DFT results

Task: estimate the rev-vdW-DF2 result for Be3S2Se (C2/m).
Answer: theoretical band gap 3.31 eV

Task: estimate the WC result for the (10-10) surface of Mg5In (R32) (9.5 Å film).
Answer: work function 3.12 eV

Task: estimate the r2SCAN result for NbSeSi (P4/nmm).
Answer: theoretical band gap 0.00 eV

Task: estimate the r2SCAN result for Fe substituting for V (next to 3 Ge and 7 Si) in V2Mo2Ge3Si5 (Amm2) (1 in 6).
Answer: density of states within about 0.4 eV of the Fermi level 0.314 states/eV per atom

Q: What does r2SCAN+SOC give for BaGa2Pd2Sr (P-3m1)?
A: The density of states within about 0.4 eV of the Fermi level is 0.698 states/eV per atom.

Q: What does LDA give for the CoLaP2Pd(110) surface (P4/nmm) (film thickness 8.2 Å)?
A: The work function is 4.23 eV.

Task: estimate the r2SCAN+SOC result for neutral C in an interstitial position (C_i) in Cu2MgSr (P6_3/mmc) (32 atoms per supercell).
Answer: density of states within about 0.4 eV of the Fermi level 0.448 states/eV per atom

Q: What does optB88-vdW give for V substituting for Mo in NbMo2Si6 (C222) (1 in 8) (remark: doubtful: it includes the strain energy of another functional's geometry)?
A: The substitution energy is -0.20 eV.

Task: estimate the PBEsol result for Cl10Li2PbSn3 (P1).
Answer: volume 27.1 Å³/atom

Task: estimate the r2SCAN-L result for Se4Ta3 (P6_3/m).
Answer: density of states within about 0.4 eV of the Fermi level 0.392 states/eV per atom

Task: estimate the MACE-MPA-0+D3(BJ) (machine-learned potential) result for Pd substituting for As in CdAs2 (I4122) (1 in 16).
Answer: substitution energy 0.79 eV

Task: estimate the rev-vdW-DF2 result for Al5CuIr4 (P4/mmm) (remark: doubtful: it includes the strain energy of another functional's geometry).
Answer: energy of formation -0.74 eV/atom

Q: What does PBEsol give for a (10-10) surface slab of GeMn2 (thickness of about 14 Å, with substitution of the outermost Mn by Ti)?
A: The work function is 3.89 eV.

Q: What does HISS give for a free-standing 2D crystal of InSbSe (Pm) (2 layers thick)?
A: The mean electron mass is 0.25 m_e.

Q: What does r2SCAN+SOC give for the InSb2Zn2(11-20) surface (P-3m1) (film thickness 4.3 Å) (remark: doubtful)?
A: The work function is 4.69 eV.

Task: estimate the r2SCAN+SOC result for the Nb2Ti(101) surface (I4/mmm) (film thickness 12.4 Å).
Answer: density of states within about 0.2 eV of the Fermi level 1.157 states/eV per atom

Q: What does HSEsol+SOC give for the NiPbTh(110) surface (F-43m) (film thickness 13.9 Å)?
A: The theoretical band gap is 0.18 eV.

Task: estimate the PBE0-1/3 result for full-Heusler AuBa2Sb.
Answer: bulk modulus 33 GPa

Task: estimate the PBEsol result for a F substitutional on O (F_O) (site 2 of 3) in Cu2O5Sr3 (Immm) (1 of 25 replaced).
Answer: density of states within about 0.4 eV of the Fermi level 0.196 states/eV per atom

Task: estimate the PET-MAD-S 1.6 (machine-learned potential) result for Mg3La3Cu3As5P (P31m).
Answer: volume 22.0 Å³/atom

Task: estimate the vdW-DF3-opt1 result for a neutral Al self-interstitial (Al_i) in AlInPSb (P3m1) (36 atoms per supercell).
Answer: density of states within about 0.4 eV of the Fermi level 0.224 states/eV per atom

Task: estimate the SG4 result for Ag2Ga3Y2 (C2/m).
Answer: energy of formation -0.50 eV/atom

Q: What does r2SCAN+rVV10 give for As substituting for W (5-fold site) in La2W2O9 (P-1) (1 in 4) (remark: doubtful: it includes the strain energy of another functional's geometry)?
A: The substitution energy is 5.36 eV.

Q: What does PET-MAD-S 1.6 (machine-learned potential) give for the ordered Hf0.5Zr1.5Pd(110) surface (P4mm) (film thickness 7.0 Å)?
A: The surface energy is 1.90 J/m2.